Simulation summary

Compound & System & Method & Remark & Result \\
\hline
InGaZnO4 (R3m) with I on 2.78% of the O sites (1.4×10²¹ cm⁻³) & crystal with Ga and Zn in separate layers, periodic array of neutral dopants, site beside 1 Ga and 3 Zn, at the undoped r2SCAN lattice, no spin-orbit coupling & TASK on r2SCAN geometries & not checked against measurements & electron–dopant coupling strength (RMS matrix element × cell volume, Δk = 0.73 Å⁻¹, 1.51 eV from the CB edge) 49 eV Å³ \\
Br-doped HfS2 (P3̅m1), 5.56% Br_S, 1.7×10²¹ cm⁻³ & bulk layered material, ordered neutral dopants, lattice constants fixed at pristine r2SCAN+rVV10 values, SOC neglected & HSE06 on r2SCAN+rVV10 geometries & not checked against measurements & electron–dopant coupling strength (RMS matrix element × cell volume, Δk = 0.76 Å⁻¹, 0.17 eV from the CB edge) 31 eV Å³ \\
α-Ga2O3 (R-3c) with Zr on 1.56% of the Ga sites (6.5×10²⁰ cm⁻³) & periodic array of neutral dopants, at the undoped r2SCAN lattice, no spin-orbit coupling & LAK on r2SCAN geometries & not checked against measurements & electron–dopant coupling strength (RMS matrix element × cell volume, Δk = 0.59 Å⁻¹, 1.04 eV from the CB edge) 25 eV Å³ \\
cubic SrTiO3 (Pm-3m) with a 1.23% Cl fraction on the O sublattice (6.2×10²⁰ cm⁻³) & neutral dopants in a periodic supercell, undoped r2SCAN lattice parameters, without SOC & r2SCAN & not checked against measurements; forms that distort the whole host were lower & electron–dopant coupling strength (RMS matrix element × cell volume, Δk = 0.54 Å⁻¹, 0.04 eV from the CB edge) 12 eV Å³ \\
Zn-site-doped InGaZnO4 (R3m, W/(W + Zn) = 6.25 at.%, N_W = 7.7×10²⁰ cm⁻³) & Ga and Zn separated into different layers, periodic neutral dopants, undoped r2SCAN lattice parameters, site sym. 3m, w/o SOC & LAK on r2SCAN geometries & not checked against measurements & electron–dopant coupling strength (RMS matrix element × cell volume, Δk = 0.60 Å⁻¹, 1.09 eV from the CB edge) 22 eV Å³ \\
anatase TiO2 (I41/amd) with H at 0.781% of the O positions and a dopant density of 4.6 × 10²⁰ /cm³ & neutral dopants in a periodic supercell, undoped r2SCAN lattice parameters, without SOC & r2SCAN & not checked against measurements & electron–dopant coupling strength (RMS matrix element × cell volume, Δk = 0.66 Å⁻¹, 0.12 eV from the CB edge) 11 eV Å³ \\
α-Ga2O3 (R-3c) with Ti on 3.12% of the Ga sites (1.3×10²¹ cm⁻³) & periodic array of neutral dopants, at the undoped r2SCAN lattice, site symmetry 1, no spin-orbit coupling & TASK on r2SCAN geometries & not checked against measurements; another form is close in energy, and other methods may prefer it & electron–dopant coupling strength (RMS matrix element × cell volume, Δk = 0.70 Å⁻¹, 1.31 eV from the CB edge) 49 eV Å³ \\
InSb (F-43m) with Bi on 1.56% of the Sb sites (2.3×10²⁰ cm⁻³) & periodic array of neutral dopants, at the undoped r2SCAN+rVV10 lattice, no spin-orbit coupling & TASK on r2SCAN geometries & not checked against measurements & electron–dopant coupling strength (RMS matrix element × cell volume, Δk = 0.83 Å⁻¹, 0.75 eV from the CB edge) 26 eV Å³ \\
tellurium-doped 2H-MoSe2 (P63/mmc) at a doping level of 3.2×10²⁰ atoms/cm³ (1% Se-site substitution) & bulk layered material, ordered neutral dopants, lattice constants fixed at pristine r2SCAN+rVV10 values, SOC neglected & LAK on r2SCAN+rVV10 geometries & not checked against measurements & electron–dopant coupling strength (RMS matrix element × cell volume, Δk = 0.76 Å⁻¹, 0.00 eV from the CB edge) 7 eV Å³ \\
SnO2:Mn (P42/mnm, 4.17% of the Sn sublattice, [Mn] = 1.1×10²¹ cm⁻³) & neutral dopants in a periodic supercell, undoped r2SCAN lattice parameters, without SOC & HSE06 on r2SCAN geometries & not checked against measurements & electron–dopant coupling strength (RMS matrix element × cell volume, Δk = 0.65 Å⁻¹, 1.50 eV from the CB edge) 93 eV Å³ \\
Se-substituted InSb (F-43m, 3.12% Se occupancy on the Sb site, 4.5×10²⁰ cm⁻³) & ordered doping with neutral centers, lattice parameters constrained to undoped r2SCAN+rVV10 values, excluding spin-orbit coupling & LAK on r2SCAN geometries & not checked against measurements & electron–dopant coupling strength (RMS matrix element × cell volume, Δk = 0.83 Å⁻¹, 0.74 eV from the CB edge) 240 eV Å³ \\
F-43m phase of AlAs with Te-for-As substitution at 6.25% of the As positions (doping level 1.4×10²¹ cm⁻³) & neutral dopants in a periodic supercell, undoped r2SCAN lattice parameters, without SOC & HSE06 on r2SCAN geometries & not checked against measurements & electron–dopant coupling strength (RMS matrix element × cell volume, Δk = 1.11 Å⁻¹, 0.00 eV from the CB edge) 86 eV Å³ \\